First-principles data

transition-state theory on optB88-vdW//r²SCAN+rVV10 predicts that the reaction [C4H9S]* + HfCp2Cl2 → Cl* + [C4H9S]Hf(C5H5)2Cl (HfCp2Cl2 = dichlorobis(cyclopentadienyl)hafnium) at a full inhibitor layer of butanethiol (bound by BuSH → C4H9S* + ½ H2; 6.1 per nm²), less one molecule per cell, on clean (111) facet of Cu (1.48 nm² cell, gas at 10 Pa) (remark: not checked against measurements; an inhibitor lifts off the surface, over an unknown barrier; from a constrained structure, not a true saddle; with estimated vibrations) has a log10 k_fwd (k_fwd in s⁻¹, adsorbed reactant) at 250 °C of -18.7.

optB88-vdW//r²SCAN+rVV10 predicts that the reaction [C4H10N]* + MoO2Cl2 → Cl* + [C4H10N]MoO2Cl* at a full inhibitor layer of butylamine (bound by BuNH2 + OH* → C4H10N* + H2O; 3.6 per nm²), less one molecule per cell, on amorphous Al2O3 with 7.2 OH per nm² (1.11 nm² cell) (remark: not checked against measurements; one patch of a glass that a learned potential made; other bonds change too; the slab has a lower form) has a reaction energy with the products still adsorbed, referenced to the separated reactants of -1.77 eV and a reaction energy from the separated reactants to the separated products of 0.49 eV.

transition-state theory on HSE06-D3(BJ)//r²SCAN+rVV10 gives the reaction O-H* + MoCl5 → O-MoCl4* + HCl on methylated amorphous SiO2 (a model of SiOCH), with 2.8 Si-CH3 and 1.4 OH per nm² (1.45 nm² cell, gas at 10 Pa) (remark: r2SCAN+rVV10 missed its lab check on sticking probabilities; one patch of a glass that a learned potential made; the slab may have a lower form) an Arrhenius E_a of the reaction from the adsorbed state at 250 °C of 0.51 eV, a log10 k_fwd (k_fwd in s⁻¹, adsorbed reactant) at 250 °C of 7.5, a lg(k_rev/s⁻¹), T = 250 °C of 5.4 and a log10 of the probability of reaction per gas-surface collision at 250 °C of -2.6.

r²SCAN+rVV10 gives an I atom (bonded to 3 Ru of the surface) of reacted SiH2I2 (split into HISi (on O and Ru), H (on Ru) and I (on Ru)) on (2×2)-O/Ru(0001) (0.25 ML, hcp hollow) (coverage 0.99 per nm²) (remark: other products may be lower) a closest I–Ru contact distance to the surface of 2.73 Å, a d_max(I–Ru) to the surface of 2.77 Å and a z coordinate relative to the highest non-hydrogen atom of the slab without adsorbate of 1.1 Å.